compound  symmetry  system  functional  remark  result
MgO(111) hydroxylated to 13.1 bridging OH per nm²  -  band of the rock of CH3 bonded to N (the highest in wavenumber of 3 such; 3 modes per cell) at the reacting site after the step O-H* + Hf(NMe2)4 → O-Hf(NMe2)3* + HNMe2, computational cell 0.9 nm² in area  r²SCAN+rVV10  such values missed their lab check in r2SCAN+rVV10; the product may have lower forms  intensity-weighted band centre (harmonic) 1258 cm-1
monoclinic HfO2  -  Al–La complex (Al_Hf–La_Hf), charge -1, spin 1/2, about C1 symmetry, nucleus: Hf with 7 O at 2.06 to 2.21 Å, 3.06 Å from the atom with the most spin  DD-PBE0 on HSE06 geometries  this charge is never the stable one  spin density integrated over the atom's Voronoi cell -0.005 electrons
SiC  P63mc  Sn_Si at the C core of the vacancy-type Frank partial, polytype 4H, Burgers vector b = 1/4[0001], line sense ⟨11-20⟩, fault lying in (0001), best core structure located, defects 12.3 Å apart along the core  HSE06 on r²SCAN geometries  the same calculation in r2SCAN missed its lab check in Si  defect–dislocation interaction energy, attraction counted as positive, Fermi energy 0.74 eV above the valence band edge 1.97 eV; defect–dislocation interaction energy, attraction counted as positive, Fermi energy 2.27 eV above the valence band edge 1.41 eV
6-atom Pd cluster on TiN(111) terminated by a complete O layer at the positions of the next N layer  -  most favorable adsorption geometry found, cluster unreacted with the surface  RPBE  the same calculation in r2SCAN+rVV10 missed its lab check; the program warned about an electronic state; an idealized termination  energy gain per atom on clustering of isolated adatoms (positive if clustering is favorable) 0.90 eV; detachment energy of one atom to an isolated adatom 1.41 eV; cohesive energy per atom of the adsorbed cluster, including its bonding to the surface, vs. free atoms (positive = bound) 1.75 eV; dissociation energy into adsorbed 4-atom and 2-atom clusters 2.04 eV; dissociation energy into adsorbed 3-atom and 3-atom clusters 2.94 eV
amorphous In-Ga oxide (In:Ga = 1:2)  -  In atom (bonded to 7 O; 3.54 Å from the defect) at an O vacancy holding one H (charge -1; as H on metal; the missing O was bonded to 2 Ga; nearest metals Ga at 1.4 Å, Ga at 1.7 Å, Ga at 2.6 Å, In at 2.9 Å and In at 3.5 Å)  r2SCAN meta-GGA  such values missed their lab check, which had only other elements; a learned potential made the glass; metals trap two of the electrons, and in HSE06 such forms are almost never as stable as charge +1  ¹¹⁵In C_Q -74 MHz; electric field gradient asymmetry parameter 0.42
a single W adatom at an A step (with a square microfacet) of Zr(0001)  -  -  r²SCAN+rVV10  this method missed its lab check on metal adatoms; the adatom is metastable, as it's lower once it enters or rearranges the surface; the slab's magnetism may be an artefact  Ead at the lower side of the step edge (isolated-atom reference, negative = stable) -6.764 eV
rutile SnO2  P42/mnm  Al on Sn's site, net spin 1 μB at charge 0 and 0 μB at charge -1  r²SCAN + one-dimensional multiphonon theory with HSE06 coupling  from an extrapolated curve; near or past the s-wave limit, so it only shows fast capture; such values missed their lab check badly, and real capture can be far faster  direct non-radiative multiphonon capture cross-section for holes at room temperature, defect initially in charge state -1 2.4e-13 cm²
AlN  P63mc  vanadium on the aluminum sublattice at a threading edge dislocation with b = 1/3⟨11-20⟩, Burgers vector 1/3⟨11-20⟩, line along [0001], glide plane (1-100), core structure: 4 ring, one defect per 10.0 Å of line  r2SCAN meta-GGA  this method missed its lab check in Si; the clean core has a lower form, which was corrected for  binding energy to the dislocation in charge state 0 (positive = attractive) 1.44 eV; binding energy to the dislocation in charge state +2 (positive = attractive) 1.18 eV; binding energy to the dislocation in charge state +1 (positive = attractive) 1.14 eV; binding energy to the dislocation in charge state -1 (positive = attractive) 2.70 eV
bare Ru(0001)  -  C atom (bonded to H, 2 C and Hf, and to Ru of the surface) of intact adsorbed Hf(MeCp)2Me(OMe), coverage 0.63 per nm²  RPBE ΔSCF on r²SCAN+rVV10 geometries  its lab check passed, but had no case like this; partly dissociated, with a bond stretched by over 18%; at best metastable, as a reacted form is lower  C 1s core-level binding energy relative to EF (calibrated against one experimental peak) 284.51 eV
gas-phase abstraction WH2Cp2 + Br → WHCp2 + HBr  -  -  r²SCAN-D4//ωB97X-D3(BJ)  the same calculation in ωB97M-V missed its lab check on transition metals' reaction enthalpies; strong spin-orbit coupling is left out  enthalpy of reaction at 298 K -64.1 kJ/mol
amorphous In-Ga-Zn-O (In:Ga:Zn = 2:1:2)  -  O atom (bonded to 2 In, 1 Ga and 1 Zn; 3.23 Å from the defect) at interstitial H (charge +1; as a hydroxyl; nearest metals Zn at 2.5 Å, Zn at 2.6 Å, In at 2.8 Å, In at 2.8 Å and In at 3.2 Å)  HSE06 on r²SCAN geometries  such values missed their lab check; a learned potential made the glass; includes a lasting rearrangement of the glass  ¹⁷O C_Q -3.56 MHz
transition state of the gas-phase ligand exchange Rh(hfac)(CO)2 + AlH(CH3)2 → RhH(CO)2 + Al(hfac)(CH3)2  -  singlet path, step 1 of 2; hfac: hexafluoroacetylacetonate  ωB97X-D3(BJ)  -  magnitude of ν_imag 120 cm-1; d(Rh–Al) of the additional bond between the reactants 2.91 Å; Rh-Al Mayer bond order (extra bond between the reactants) 0.17; total Hirshfeld charge of the reactant 1 fragment 0.20 e